DFT results

Ba4ZnO (Cmcm, No. 63), (1 1 0) face; r²SCAN; surface energy 0.3 J/m2
ordered ZnSe0.8S0.2 (P3m1, No. 156), (11-21) face; r²SCAN+rVV10; surface energy 0.6 J/m2
Tb2MgNi2 (P4/mbm, No. 127), (3 1 0) face, NSP calculation; r²SCAN+rVV10; surface energy 1.4 J/m2
CaCu6In6 (Immm), (001) surface; r²SCAN; surface energy 0.9 J/m2